Fe10Re2Nd (Immm, No. 71) / r²SCAN / density: 10.02 g cm⁻³ / E_compound − E_competing phases: 65 meV/atom / electronic density of states at the Fermi level N(E_F): 0.76 per eV per atom